{"compound": "RuZn4", "space_group": "#87", "system": "(1 1 0)-oriented surface, 8.8-Å-thick slab", "method": "HISS", "density of states within about 0.2 eV of the Fermi level [states/eV per atom]": 0.161}
{"compound": "AgInSn3", "space_group": "C2/m", "system": "(100) surface, 9.2 Å film", "method": "r2SCAN+SOC", "remark": "doubtful", "density of states within about 0.2 eV of the Fermi level [states/eV per atom]": 0.384}
{"compound": "Mo2Ru5", "space_group": "#166", "method": "r2SCAN+D3(BJ)-ATM+SOC", "density of states within about 0.2 eV of the Fermi level [states/eV per atom]": 1.120}
{"compound": "Y8ZnAl2", "space_group": "C2/m", "system": "(100) surface, 8.8 Å film", "method": "PBEsol+SOC", "density of states within about 0.2 eV of the Fermi level [states/eV per atom]": 1.232}
{"compound": "Cu2Sb2Se5", "space_group": "#12", "system": "two-dimensional structure, 2-layer-thick film", "method": "r²SCAN", "density of states within about 0.2 eV of the Fermi level [states/eV per atom]": 0.536}
{"compound": "Co2PdNi", "space_group": "P-6m2", "system": "(11-20) surface, 3.8 Å film", "method": "HSE", "density of states within about 0.2 eV of the Fermi level [states/eV per atom]": 0.251, "spin polarisation near the Fermi level [%]": -3.97, "largest spin moment on one atom [μB]": 2.353}
{"compound": "FeLa2RuSi4", "space_group": "#38", "system": "(0 1 0)-oriented surface, 8.4-Å-thick slab", "method": "GGA-PBEsol", "density of states within about 0.2 eV of the Fermi level [states/eV per atom]": 0.768, "spin polarisation near the Fermi level [%]": -24.60, "largest spin moment on one atom [μB]": 1.521}
{"compound": "Mo2TaW", "space_group": "#44", "method": "TM", "density of states within about 0.2 eV of the Fermi level [states/eV per atom]": 0.428, "mean Fermi velocity [10⁵ m/s]": 7.311}
{"compound": "Al8CoCu2", "space_group": "#12", "system": "(0 0 1)-oriented surface, 9.9-Å-thick slab", "method": "GGA-PBEsol", "density of states within about 0.2 eV of the Fermi level [states/eV per atom]": 0.290}
{"compound": "L21 CuNi2Sb", "system": "(1 1 0)-oriented surface, 8.3-Å-thick slab", "method": "r²SCAN", "density of states within about 0.2 eV of the Fermi level [states/eV per atom]": 0.674}
{"compound": "Hf3N4Sc2", "space_group": "#164", "system": "(10-11)-oriented surface, 10.8-Å-thick slab", "method": "rev-vdW-DF2", "density of states within about 0.2 eV of the Fermi level [states/eV per atom]": 0.346}
{"compound": "TaMnCo2", "space_group": "Fm-3m", "method": "r2SCAN+rVV10", "density of states within about 0.2 eV of the Fermi level [states/eV per atom]": 0.452, "mean Fermi velocity [10⁵ m/s]": 3.732, "spin polarisation near the Fermi level [%]": 79.41, "largest spin moment on one atom [μB]": 3.623}
{"compound": "WReS3Se", "space_group": "Cm", "system": "sheet, 1 layer", "method": "HSE06+D3(BJ)", "density of states within about 0.2 eV of the Fermi level [states/eV per atom]": 0.396}
{"compound": "InMg5", "space_group": "#38", "system": "(1 0 0)-oriented surface, 4.8-Å-thick slab", "method": "HSE03", "remark": "doubtful", "density of states within about 0.2 eV of the Fermi level [states/eV per atom]": 0.594}
{"compound": "BaInPt2", "space_group": "#166", "system": "(11-20)-oriented surface, 6.9-Å-thick slab", "method": "GGA-PBEsol", "density of states within about 0.2 eV of the Fermi level [states/eV per atom]": 0.360}
{"compound": "As4PSn5", "space_group": "#139", "system": "(1 0 0)-oriented surface, 8.0-Å-thick slab", "method": "GGA-PBEsol", "remark": "doubtful", "density of states within about 0.2 eV of the Fermi level [states/eV per atom]": 0.602}